formula	space group	system	functional	remark	result	experiment
(101)-oriented C11b NbSi2 surface	-	-	r2SCAN	-	work function Φ 4.8 eV	NbSi2 (P6222): work function = 4.19 eV (298 K)
NiSc2SbO6	P63/m	-	r²SCAN+U+rVV10	-	E_f -2.5 eV atom⁻¹	-
MnAlO2	R-3m	-	r2SCAN	the magnetic order is undecided	net magnetization 0.0 μB per atom	-
TaPtTe3	P21/m	-	r²SCAN+rVV10	-	E_f -0.4 eV atom⁻¹	-
Hf2TiO6	P-1	NM calculation	r2SCAN	-	volumetric mass density 8.55 g/cm³; crystal binding energy relative to isolated atoms 7.46 eV atom⁻¹	-
Ge3Se7	C2	-	r²SCAN+rVV10	-	calculated min. direct gap 1.63 eV	-
Hg2Os2O7	Fd-3m	-	HSE06	-	calculated bandgap 0.8 eV	-
La3Sc2AlO9	P-3c1	-	r2SCAN	-	mean atomic volume 12 Å3/atom	-
Mo(N3)3	Pm-3m	-	PBEsol	-	calculated bandgap 0.0 eV	-
SbI	C2/m	NM calculation	r²SCAN+rVV10	-	E_f -0.2 eV atom⁻¹	-
Cu5O4	Cmmm	-	r²SCAN+U	-	mean atomic volume 11 Å3/atom	-
Li2Nb2Fe3CoP4	P-42m	-	r2SCAN	-	net magnetization 0.0 μB per atom	-
Mn6As2Te3	Cmme	-	HSE06	-	calculated bandgap 1.7 eV	-
HfTiSe3	Pnma	-	r²SCAN+rVV10	-	net magnetization 0.0 μB per atom	-
MoCoPt2	C2/m	-	r2SCAN	-	E_f -0.3 eV atom⁻¹	-
NdYFe2B2	P4mm	-	r2SCAN	4f moments left out; the magnetic order is undecided	net magnetization 0.6 μB per atom	-
LaBiO2	P-1	-	r²SCAN+rVV10	-	mean atomic volume 20 Å3/atom	-
VMoCoAgZnSi	P1	-	r2SCAN	-	volumetric mass density 8.41 g/cm³; formation energy with respect to competing phases 98 meV per atom; crystal binding energy relative to isolated atoms 4.23 eV atom⁻¹; electronic DOS g(EF) 0.49 per eV per atom	-
GaSnO2	Pna21	-	r²SCAN+rVV10	-	calculated min. direct gap 0.34 eV	-
Ca2TaWO6	P21/c	-	r2SCAN	-	largest local moment 1.20 μB; saturation magnetic polarisation Js 0.00 T; energy gain of the FM state over the most stable alternative spin configuration -88 meV per magnetic atom	-
L10 PdCd	-	-	r²SCAN+rVV10	-	net magnetization 0.0 μB per atom	-
Li5NiO4	Pmmn	-	r²SCAN+U	-	calculated min. direct gap 2.29 eV	-
HfRuTaO7	Cc	-	r²SCAN+rVV10	-	largest local moment 1.14 μB; saturation magnetic polarisation Js 0.00 T; energy gain of the FM state over the most stable alternative spin configuration -254.3 meV per magnetic atom	-
Cr5Sn2S6	P-3m1	-	r2SCAN	-	largest local moment 3.20 μB; saturation magnetic polarisation Js 0.13 T; magnitude of the spin polarisation P at the Fermi energy 13 %; energy gain of the FM state over the most stable alternative spin configuration -156 meV per magnetic atom	-